Crystal, Case, Method, Hf-N distance [Å], Shortest Hf-O distance (center to ligand) [Å], Longest Hf-O distance (center to ligand) [Å], Smallest N-Hf-O angle [degrees], Largest N-Hf-O angle [degrees], Smallest O-Hf-O angle [degrees]
gaseous Hf(NHtBu)(OMe)3, name: (tert-butylamido)trimethoxohafnium, ωB97X-D3(BJ), 2.052, 1.929, 1.939, 104, 111, 109